Calculated properties

* barium orthovanadate(0001) surface (space group R3̄m, No. 166): the study of adsorption in HSE06+D4 (starting from r²SCAN's structures) OH adsorption energy (HSE06+D4) 2.12 eV
* ScZrN₂(110) surface (space group P4/mmm, No. 123): the study of adsorption in HSE06+D4 (starting from r²SCAN's structures) OH adsorption energy (HSE06+D4) -1.38 eV
* SmNi₂Zn₉(210) surface (space group I4₁/amd, No. 141): the study of adsorption in HSE06+D4 (starting from r²SCAN's structures) OH adsorption energy (HSE06+D4) -1.54 eV, Cl adsorption energy (HSE06+D4) -2.39 eV, E_ads(Cl) − E_ads(OH) (HSE06+D4) -0.85 eV
* Ba₄Mo₃O₁₀(001) surface (space group I4/mmm, No. 139): the study of adsorption in HSE06+D4 (starting from r²SCAN's structures) OH adsorption energy (HSE06+D4) -0.56 eV
* pre-perovskite PTO(110) surface: the study of adsorption in HSE06+D4 (starting from r²SCAN's structures) OH adsorption energy (HSE06+D4) 1.876 eV
* Ba3Mn2RuO9 (space group R3m), (11-20) surface: the study of adsorption in HSE06+D4 (starting from r²SCAN's structures) OH adsorption energy (HSE06+D4) -0.776 eV
* SrTeO4 (space group Pbcn), (010) surface, slab: large: the study of adsorption in HSE06+D4 (starting from r²SCAN's structures) OH adsorption energy (HSE06+D4) 2.06 eV